When an O atom (bonded to 2 In and 1 Ga; to 2 In and 2 Ga without the defect; 3.84 Å from the defect) at interstitial H (charge -1; as a hydroxyl; nearest metals Ga at 2.4 Å, Ga at 2.4 Å, Zn at 2.5 Å, In at 3.1 Å and In at 3.2 Å) in a-InGaZnO$_4$ (cooling rate 3 K/ps) is calculated with LAK on r²SCAN geometries (remark: such values missed their lab check; a learned potential made the glass; metals trap two of the electrons, and in HSE06 such forms are almost never as stable as charge +1; includes a lasting rearrangement of the glass), the ¹⁷O quadrupole coupling C_Q (eQV_zz/h) is -4.27 MHz.